First-principles data

When CsRbLu2O4 (Pnma) is calculated with r²SCAN+U, at the excited state's structure, the depth of the Eu²⁺ 5d level below the conduction band minimum is 1.13 eV.
When orthorhombic BaU2Te6 (Amm2) is calculated with DFT (PBE), the maximum atomic magnetic moment μ_max is 2.28 Bohr magnetons, the magnetization is 0.17 T, the absolute value of the spin polarization at E_F is 88 % and the energetic preference for ferromagnetism over the lowest-lying alternative ordering is 1 meV per magnetic atom.
We ran DFT (r2SCAN) on trigonal Co4Be (P-3m1) and found that its V/N is 10 Å³ per atom.
We ran r²SCAN+U on monoclinic NaAlCrF6 (Pc) and found that its ρ_calc is 3.39 g/cm^3 and its energy above the convex hull of competing phases is 35 meV per atom.
We ran r²SCAN+U on orthorhombic Rb2Li3Mn3O8 (P222) and found that its ρ_calc is 2.99 g/cm^3.
We ran r²SCAN+U+V on MnS (P63/mmc) (element: Mn) and found that its average U value from linear response theory with r²SCAN is 5.22 eV and its mean extended Hubbard parameter V for metal–ligand pairs (r2SCAN, linear response) is 0.27 eV.
We ran r²SCAN+rVV10 on orthorhombic Lu3O3N (Cmcm) and found that its net magnetization is 0.0 μB per atom.
When tetragonal LiTlSnTe2 (P4/nmm) is calculated with r²SCAN+rVV10, the theoretical band gap is 0.7 eV.
We ran DFT (r2SCAN) on B2 YIr (NSP calculation) and found that its B_0 is 140 GPa.
We ran r²SCAN+D3 on tetragonal RbOH·2H2O (P4mm) and found that its V/N is 10 Å³ per atom.
We ran a learned potential, on a structure that the potential relaxed and DFT didn't on Na3MgNbO5 (P-1) and found that its volume after relaxation with a machine-learning interatomic potential instead of DFT is 11.26 Å³ per atom, its MLIP formation energy (MLIP-relaxed structure, no DFT relaxation) is -2.547 eV per atom and its MLIP energy above competing phases (MLIP-relaxed structure, no DFT relaxation) is 39 meV per atom.
When cubic Ta5Co3Sn4 (P-43m) is calculated with DFT (r2SCAN), the maximum atomic magnetic moment μ_max is 0.09 Bohr magnetons, the magnetization is 0.05 T, the absolute value of the spin polarization at E_F is 62 % and the energetic preference for ferromagnetism over the lowest-lying alternative ordering is 2 meV per magnetic atom.